Simulation summary

Task: estimate the ωB97M-V/SMD//B3LYP-D4 result for the intermediate in the aqueous oxidation of Ge(SiH3)2(OH)-SiH3 (a cluster model of SiGe) by ClO⁻ at the Ge-Si bond (3 further explicit waters, etchant at 1 mol/L, multistep oxidation; at this point: with the bond whole).
Answer: Wiberg bond index of the Ge–Si bond to the leaving group 0.85, IAO net charge q(Ge) of the central atom 0.26 e and IAO partial charge of the leaving silicon atom 0.57 e

Q: What does ωB97M-V/SMD//B3LYP-D4 give for the first intermediate in the aqueous oxidation of the Ge-Si bond of GeH2(OH)-SiH3 (a cluster model of SiGe) by H2O2 with HCl (3 further explicit waters, etchant at 1 mol/L, its parts already together, multistep oxidation; at this point: with the bond whole)?
A: The Wiberg bond index of the Ge–Si bond to the leaving group is 0.58, the IAO net charge q(Ge) of the central atom is 0.36 e and the IAO partial charge of the leaving silicon atom is 0.76 e.

Task: estimate the ωB97M-V/SMD//B3LYP-D4 result for the second intermediate in the aqueous oxidation of the Ge-Si bond of GeH2F-SiH3 (a cluster model of SiGe) by HO2⁻ (3 further explicit waters, etchant at 1 mol/L, multistep oxidation; at this point: with the bond whole).
Answer: Wiberg bond index of the Ge–Si bond to the leaving group 0.57, IAO net charge q(Ge) of the central atom 0.39 e and IAO partial charge of the leaving silicon atom 0.77 e

Task: estimate the ωB97M-V/SMD//B3LYP-D4 result for the first transition state in the aqueous oxidation of the Ge-Si bond of Ge(SiH3)(OH)2-SiH3 (a cluster model of SiGe) by H2O2 (no further explicit waters, etchant at 1 mol/L, multistep oxidation; at this point: Ge-O forms and H transfer).
Answer: Wiberg bond index of the Ge–Si bond to the leaving group 0.93, IAO net charge q(Ge) of the central atom 0.82 e, IAO partial charge of the leaving silicon atom 0.45 e and WBI(Ge–O, forming) 0.25

Q: What does ωB97M-V/SMD//B3LYP-D4 give for the first transition state in the aqueous oxidation of the Ge-Si bond of GeH(SiH3)(OH)-SiH3 (a cluster model of SiGe) by H2O2 with HCl (3 further explicit waters, etchant at 1 mol/L, its parts already together, multistep oxidation; at this point: Si-O forms and 2 H transfers)?
A: The Wiberg bond index of the Ge–Si bond to the leaving group is 0.92, the IAO net charge q(Ge) of the central atom is 0.38 e and the IAO partial charge of the leaving silicon atom is 0.59 e.